Calculated properties

crystal	symmetry	case	functional	result
InP	-	+2% equibiaxial strain in (110)	Vashishta (force field)	energy relative to the unstrained structure 7.711 meV/atom; mean in-plane stress σ_∥ (positive = tensile) 2.409 GPa
vacancy-ordered double perovskite Cl6Cs2Ti	-	ε_biax = +1.6% in the (001) plane, all other strains zero	DFT (PBEsol)	energy relative to the unstrained structure 0.640 meV/atom; mean in-plane stress σ_∥ (positive = tensile) 0.386 GPa
rock-salt NZr	Fm-3m, no. 225	shear strain of +1.5% between the [110] and [001] directions	PET-MAD-S 1.6 (machine-learned potential)	energy relative to the unstrained structure 0.827 meV/atom; τ_shear 1.465 GPa
HfPtSi	F-43m, no. 216	-1.5% equibiaxial strain in (111)	rSCAN	energy relative to the unstrained structure 8.601 meV/atom; mean in-plane stress σ_∥ (positive = tensile) -4.987 GPa
Al2BP3	I-4m2, no. 119	+1% axial strain in the [100] direction	PET-OMat-S (machine-learned potential)	energy relative to the unstrained structure 0.780 meV/atom; uniaxial stress (+ tensile, − compressive) 1.469 GPa
KF	Fm-3m	+2% biaxial strain in the (001) plane, other dimensions held	PET-OMat-S (machine-learned potential)	energy relative to the unstrained structure 3.409 meV/atom; mean in-plane stress σ_∥ (positive = tensile) 1.285 GPa
GaAlPSb	Pmm2	-3.6% uniaxial strain along [010], other dimensions held	TPSS	energy relative to the unstrained structure 13.50 meV/atom; uniaxial stress (+ tensile, − compressive) -4.931 GPa
GeSiSn2	P-4m2, no. 115	+1.2% equibiaxial strain in (001)	DFT (LDA)	energy relative to the unstrained structure 2.520 meV/atom; mean in-plane stress σ_∥ (positive = tensile) 1.246 GPa
tetragonal SiS2	I-42d	-4.5% biaxial strain in the (001) plane, other dimensions held	PET-OMat-S (machine-learned potential)	energy relative to the unstrained structure 15.57 meV/atom; mean in-plane stress σ_∥ (positive = tensile) -2.629 GPa
Ga3NP2	I-4m2	+1.5% biaxial strain in the (001) plane, other dimensions held	DFT (PBEsol)	energy relative to the unstrained structure 4.353 meV/atom
MoN2Ti	Imm2, no. 44	ε_biax = -2.4% in the (001) plane, all other strains zero	r²SCAN+rVV10	energy relative to the unstrained structure 34.80 meV/atom; mean in-plane stress σ_∥ (positive = tensile) -24.62 GPa
cubic perovskite KO3Ta	-	+1% equibiaxial strain in (001)	DFT (PBEsol)	energy relative to the unstrained structure 3.620 meV/atom; mean in-plane stress σ_∥ (positive = tensile) 4.776 GPa
OZn	-	+0.5% equibiaxial strain in (0001)	Tersoff (force field)	energy relative to the unstrained structure 0.405 meV/atom; mean in-plane stress σ_∥ (positive = tensile) 1.100 GPa
wurtzite GaN	P63mc	-1.5% biaxial strain in the (0001) plane	DFT (PBEsol)	energy relative to the unstrained structure 7.179 meV/atom; mean in-plane stress σ_∥ (positive = tensile) -6.804 GPa
LiInO2	I41/amd	+2% biaxial strain in the (001) plane	DFT (PBEsol)	energy relative to the unstrained structure 5.515 meV/atom; mean in-plane stress σ_∥ (positive = tensile) 4.098 GPa
NiP4Si3	I-42m, no. 121	+1% equibiaxial strain in (001)	DFT (PBEsol)	energy relative to the unstrained structure 1.778 meV/atom; mean in-plane stress σ_∥ (positive = tensile) 1.672 GPa
C2SiTi	R3m, no. 160	+2% equibiaxial strain in (0001)	PET-MAD-S 1.6+D3(BJ) (machine-learned potential)	energy relative to the unstrained structure 11.39 meV/atom; mean in-plane stress σ_∥ (positive = tensile) 7.626 GPa
Mo	-	shear strain of +3% between the [001] and [110] directions	spline MEAM (force field)	energy relative to the unstrained structure 4.315 meV/atom; τ_shear 2.922 GPa
B2AsSb	P-4m2	-2.25% biaxial strain in the (001) plane, other dimensions held	DFT (PBEsol)	energy relative to the unstrained structure 15.45 meV/atom; mean in-plane stress σ_∥ (positive = tensile) -7.262 GPa
GeSn	F-43m, no. 216	+3% equibiaxial strain in (001)	PET-OMAD-S (machine-learned potential)	energy relative to the unstrained structure 10.45 meV/atom; mean in-plane stress σ_∥ (positive = tensile) 1.934 GPa
antifluorite Rb2Te	-	-3% axial strain in the [001] direction	PET-OMAD-S (machine-learned potential)	energy relative to the unstrained structure 2.269 meV/atom; uniaxial stress (+ tensile, − compressive) -0.449 GPa
AsGa	-	-1.5% equibiaxial strain in (001)	Tersoff (force field)	energy relative to the unstrained structure 4.425 meV/atom; mean in-plane stress σ_∥ (positive = tensile) -2.139 GPa
antifluorite Na2S	-	ε_biax = +3% in the (110) plane, all other strains zero	MACE-MPA-0 (machine-learned potential)	energy relative to the unstrained structure 9.578 meV/atom; mean in-plane stress σ_∥ (positive = tensile) 2.026 GPa
Li2O	Fm-3m	-1% biaxial strain in the (001) plane	DFT (PBEsol)	energy relative to the unstrained structure 1.151 meV/atom; mean in-plane stress σ_∥ (positive = tensile) -2.348 GPa
T2-Al2C2Mg	-	+0.8% equibiaxial strain in (11-20)	PET-OMat-S (machine-learned potential)	energy relative to the unstrained structure 1.168 meV/atom; mean in-plane stress σ_∥ (positive = tensile) 2.157 GPa
β-Sn	I41/amd	+1.6% biaxial strain in the (001) plane	PET-OMAD-S (machine-learned potential)	energy relative to the unstrained structure 4.319 meV/atom; mean in-plane stress σ_∥ (positive = tensile) 1.591 GPa
C2Ca-I	-	+3% axial strain in the [110] direction	PW91	energy relative to the unstrained structure 3.537 meV/atom; uniaxial stress (+ tensile, − compressive) 2.374 GPa
GaInP2	P3m1, no. 156	+1.2% axial strain in the [0001] direction	LAK	energy relative to the unstrained structure 1.232 meV/atom; uniaxial stress (+ tensile, − compressive) 1.417 GPa
zinc-blende ZnS	F-43m	+2.25% shear strain between [001] and [110]	PET-OMAD-S (machine-learned potential)	energy relative to the unstrained structure 1.418 meV/atom; τ_shear 1.060 GPa
ClNa	-	+0.8% axial strain in the [110] direction	DFT (PBEsol)	energy relative to the unstrained structure 0.062 meV/atom; uniaxial stress (+ tensile, − compressive) 0.278 GPa
2H-CSi	-	ε_biax = +3% in the (0001) plane, all other strains zero	SevenNet-l3i5 (machine-learned potential)	energy relative to the unstrained structure 30.67 meV/atom; mean in-plane stress σ_∥ (positive = tensile) 14.81 GPa
rock-salt SeSr	Fm-3m, no. 225	-2.4% equibiaxial strain in (001)	DFT (PBEsol)	energy relative to the unstrained structure 15.14 meV/atom; mean in-plane stress σ_∥ (positive = tensile) -3.345 GPa